DFT results

Calculations on the etch step (*O)3Si(SH) + H2O(g) → (*O)2Si(OH)(SH) + *OH (H2O breaking the Si-O back bond) on (101) surface of α-cristobalite SiO₂ with a single-silanol density of 4.9 nm⁻² (A_cell = 1.63 nm²) with HSE06-D3(BJ)//r²SCAN+rVV10 (remark: r2SCAN+rVV10 missed its lab check on barriers) yield a reaction barrier measured from the adsorbed initial state of 1.84 eV, a transition-state energy relative to the separated reactants of 1.29 eV and a reverse activation energy of 0.36 eV.
With ωB97M-V//r²SCAN+rVV10, we obtain for the reaction Si-H* + Ru(dmbd)(CO)3 → Si-Ru(CO)3(dmbd·H)* (Ru(dmbd)(CO)3 = tricarbonyl(2,3-dimethylbutadiene)ruthenium) on Si(100)-(2×1), with one H on each dimer atom (1.18 nm² cell) (remark: r2SCAN+rVV10 missed its lab check on barriers; the saddle may be that of another motion) an energy barrier with respect to the adsorbed state of 1.59 eV and a transition-state energy relative to the separated reactants of 0.91 eV.
Calculations on the etch step (*N)2(*NH)SiCl + H2O(g) → (*N)2SiCl(OH)···*NH2 (H2O adding across the Si-N back bond (to *NH)) on (0001) face of beta-Si₃N₄ carrying 6.0 NH₂ and 6.0 NH groups per square nanometer (A_cell = 1.50 nm²) with HSE06-D3(BJ)//r²SCAN+rVV10 with a ωB97M-V cluster correction (remark: r2SCAN+rVV10 missed its lab check on barriers) yield a reaction barrier measured from the adsorbed initial state of 1.94 eV and a transition-state energy relative to the separated reactants of 1.54 eV.
With r²SCAN+rVV10, we obtain for the etch step H(g) → H (on the site's own Si), with the surface's Ge-Si parted (the first reaction of H• near the Si-Ge dimer bond of (*Ge)2(*GeF)SiF) on Si₀.₅Ge₀.₅(100) (2×1) reconstruction with one F on each atom of the dimers (four-coordinate silicon site, initial bond distances 1.59 Å to fluorine and 2.38, 2.39 and 2.46 Å to germanium, 1.22 nm² cell) (remark: this method missed its lab check on barriers; another bond may react more easily; no saddle was found; one random arrangement of the alloy; semilocal DFT tends to lower or remove radicals' barriers) an activation energy from the initial state of 0.00 eV.
With RPBE//r²SCAN+rVV10, we obtain for the reaction Si2H6(g) → SiH3* + SiH3* (dissociative adsorption) at two bonded surface atoms (bare Ge and bare Ge) on Ge(110) surface with its remaining dangling bonds terminated by H (in-plane supercell area 1.36 nm²) (remark: r2SCAN+rVV10 missed its lab check on barriers) an activation energy with respect to the adsorbed reactant of 0.99 eV, a transition-state energy relative to the separated reactants of 1.23 eV, a reverse activation energy of 2.01 eV and an overall kinetic barrier (largest cumulative energy climb between any state and a later one) of 1.23 eV.